Simulation summary

bare Rh(111), surface Rh atom (bonded to H and 9 Rh; level with the adsorbate-free surface's top heavy atom) beside the adsorbed product of the step SiH2Cl* → SiH2* + Cl* (earlier: SiH2Cl2 dissociates at its bond to Cl), coverage 1.01 per nm²
functional: PBEsol ΔSCF on r2SCAN+rVV10 geometries
remark: its lab check passed, but had no case like this; the product may have lower forms
Rh 3d5/2 core-level binding energy relative to EF (calibrated against one experimental peak): 306.65 eV
Rh 3d5/2 core-level shift with respect to the substrate line: -0.57 eV